Formula	Space group	Functional	Remark	Result
La2NiCu5	Cmcm	r2SCAN meta-GGA	-	electrons per atom (filled shells, Cu 3d) 9.7; band centre from the Fermi level (filled shells, Cu 3d) -3.11 eV
HoCoO3	Pnma	HSE06 hybrid DFT	4f levels left out	theoretical least direct gap 3.21 eV
CuZn₂	C2/m	r2SCAN meta-GGA	-	unscreened plasma energy of free electrons 8.96 eV; least unscreened plasma energy over polarisations 8.55 eV; lowest plasmon 12.26 eV; plasmonic quality −ε1/ε2 at 633 nm 1.0; sunlight absorbed by an opaque piece 22 %; daylight through a 10 nm film 34 %
Ag₂InF₆	P4₂/mnm	r2SCAN meta-GGA	-	Curie temperature 104 K; mean field temperature 137 K; Curie Weiss temperature 137 K; magnon bandwidth 244 meV